With rev-vdW-DF2, we obtain for the reaction Rh(EtCp)(cod)* → Rh(EtCp)* + cod* on Rh(211) precovered with 1.1 (EtCp) per nm² (1.78 nm² cell, cod: 1,5-cyclooctadiene) (remark: this method missed its lab check on clean surfaces' barriers; an adsorbate's ring lies on the surface, and has nearly left its metal; DFT didn't follow the whole path) a barrier height from the adsorbed reactant to the transition state of 0.15 eV.
With RPBE//rev-vdW-DF2, we obtain for the decomposition of surface-bound HCOOH to surface-bound COOH and H on Ru(10$\bar{1}$5) with 8.9 coadsorbed CO per nm² (1.35 nm² cell) (remark: the layer rearranges into a higher form than its reference, and a lower one may exist; the barrier may be too high, as the path starts above the reactants' lowest state; the search may have missed a lower arrangement of the layer; the reactant is unbound in this method, so this means little) a barrier height from the adsorbed reactant to the transition state of 0.62 eV.
With RPBE//rev-vdW-DF2, we obtain for the surface step Ir(acac)(CO)$_{2}$* → Ir(CO)$_{2}$* + acac* on the iridium (211) surface predosed with 7.7 O per nm² (1.82 nm² cell, acac: acetylacetonate) (remark: an adsorbed state may be short-lived; it may split as it lands; the reactant is unbound in this method, so this means little) a barrier height from the adsorbed reactant to the transition state of 0.58 eV.
With RPBE//rev-vdW-DF2, we obtain for *CH$_{3}$CH(CH$_{3}$)OH → *CH$_{3}$CH(CH$_{3}$)O + *H on Mo(110) predosed with fluorine to 10.7 atoms nm⁻² (1.12 nm² cell) (remark: the layer has a lower arrangement that the search missed; the barrier may be too high, as the path starts above the reactants' lowest state) a barrier height from the adsorbed reactant to the transition state of 0.94 eV and a ΔE$_{TS}$ relative to the clean surface (gas-phase reference for both) of 0.14 eV.
With rev-vdW-DF2, we obtain for the CHNC* → CH* + CN* step on the ScSi(010) slab with Sc and Si in its terminating layer (bulk axis order c < a < b) (remark: this method missed its lab check) a barrier height from the adsorbed reactant to the transition state of 0.87 eV.
Calculations on Si$_{3}$H$_{8}$* dissociation into SiH$_{3}$SiHSiH$_{3}$* and H* on Si-terminated CoSi$_{2}$(111) with 9.0 preadsorbed Cl atoms per nm² (1.12 nm² cell) with r2SCAN+rVV10//rev-vdW-DF2 (remark: the same calculation in rev-vdW-DF2 missed its lab check on clean surfaces' barriers; the surface itself rearranges; the layer rearranges into a higher form than its reference, and a lower one may exist; may include a further rebuilding of the surface) yield a barrier height from the adsorbed reactant to the transition state of 2.32 eV, a reverse activation barrier from the separately adsorbed products of 1.68 eV and an E$_{TS}$ − E(gas-phase reactant) of 1.95 eV.
With r2SCAN+rVV10//rev-vdW-DF2, we obtain for the decomposition of SiH$_{2}$Cl$_{2}$* into SiH$_{2}$Cl* and Cl* over Si-terminated C54 TiSi$_{2}$(111) with CH$_{3}$CH(CH$_{3}$)O preadsorbed at 4.4 × 10¹⁴ cm⁻² (1.36 nm² cell) (remark: the same calculation in rev-vdW-DF2 missed its lab check on clean surfaces' barriers; the surface itself rearranges; the layer rearranges into a lower form than its reference; an adsorbed state may be short-lived; the layer has a lower arrangement that the search missed; counts from the reactant's rearranged layer; the top may be too high, as its layer is in a higher form than the reactant's; the search may have missed a lower arrangement of the layer; getting through the layer probably has a higher barrier) a barrier height from the adsorbed reactant to the transition state of 1.28 eV.
With rev-vdW-DF2, we obtain for the reaction AlH(CH3)2* → Al(CH3)2* + H* on Al-terminated RuAl(100) precovered with 1.9 dmbd per nm² (1.61 nm² cell, dmbd: 2,3-dimethylbutadiene) (remark: this method missed its lab check on clean surfaces' barriers) a barrier height from the adsorbed reactant to the transition state of 1.28 eV and an E$_{TS}$ − E(gas-phase reactant) of -0.49 eV.
With optB88-vdW//rev-vdW-DF2, we obtain for AlH$_{2}$I* → AlHI* + H* on the Al-terminated NiAl(100) surface (remark: the same calculation in rev-vdW-DF2 missed its lab check) a barrier height from the adsorbed reactant to the transition state of 0.35 eV and an E$_{TS}$ − E(gas-phase reactant) of -2.46 eV.
With RPBE//rev-vdW-DF2, we obtain for CHCN* → CHC* + N* on Al/Cu-terminated θ-CuAl$_{2}$(101) (remark: the surface itself rearranges) a barrier height from the adsorbed reactant to the transition state of 1.61 eV.
Calculations on the reaction Al(N(CH3)2)3I* → Al(N(CH3)2)2I* + N(CH3)2* on Al-terminated D023-ZrAl3(110) with RPBE//rev-vdW-DF2 yield a barrier height from the adsorbed reactant to the transition state of 0.67 eV.